{"compound": "aluminate sodalite Al6Cd4O12S", "method": "DFT (r2SCAN)", "E_f [eV/atom]": -2.56}
{"compound": "arsenopyrite AsFeS", "system": "temperature: 300", "method": "Boltzmann equation in PET-MAD, on a structure that the potential relaxed and DFT didn't", "mean lattice thermal conductivity κL at 300 K (BTE, machine learning potential) [W m⁻¹ K⁻¹]": 28.98, "maximum directional lattice thermal conductivity κ_lat at T = 300 K (BTE with MLIP force constants) [W m⁻¹ K⁻¹]": 30.65, "phonon thermal conductivity κph in the direction where it is lowest, from the Boltzmann equation with an ML potential at 300 K [W m⁻¹ K⁻¹]": 26.39, "κL,max/κL,min at 300 K (MLIP, BTE)": 1.16, "isotopically pure mean κL at 300 K (MLIP, BTE) [W m⁻¹ K⁻¹]": 29.31, "mean relative phonon linewidth at 300 K (BTE, machine-learning potential) [%]": 0.3}
{"compound": "PtI2", "space_group": "Pnnm", "experimental value": "PtI2 (phase not stated): formation enthalpy -0.0577 eV/atom (298 K)", "method": "r2SCAN+D4", "E_f [eV/atom]": -0.14}
{"compound": "BiI2Sb", "space_group": "C2/m", "method": "hybrid DFT (HSE06)", "calculated direct gap Eg^dir [eV]": 1.29}
{"compound": "AuCa2In", "space_group": "Fm-3m", "system": "wavelength: 633, thickness: 10", "method": "DFT (PBE)", "chroma √(a*² + b*²)": 4, "solar absorptivity of a planar surface [%]": 31, "daylight transmittance at a film thickness of 10 nm [%]": 45, "width of the spectral range with hyperbolic behavior [eV]": 0.00, "polarised reflectance contrast ΔR at 633 nm [points]": 0}
{"compound": "BaPtSe6", "space_group": "R-3", "method": "r2SCAN+rVV10", "volumetric mass density [g cm⁻³]": 6.70, "energy relative to the most stable decomposition products [meV per atom]": 35, "cohesive energy [eV/atom]": 3.83}
{"compound": "CeFeNP", "space_group": "P4/nmm", "method": "DFT (r2SCAN)", "volumetric mass density [g cm⁻³]": 6.25, "energy relative to the most stable decomposition products [meV per atom]": 38, "cohesive energy [eV/atom]": 5.37, "density of states at the Fermi level [per eV per atom]": 0.06}
{"compound": "Nb2Pd", "space_group": "Fmmm", "method": "r2SCAN+rVV10", "spin polarization P of the electric current (P < 0 for minority spin) [%]": 0.0, "root mean square Fermi velocity [10⁵ m/s]": 5.90, "lowest Drude plasma frequency in any crystal direction [eV]": 5.11, "resistivity–mean free path product [10⁻¹⁶ Ω m²]": 8.5, "minimum ρλ over the transport axes [10⁻¹⁶ Ω m²]": 5.5, "ρλ along the worst axis [10⁻¹⁶ Ω m²]": 12.0}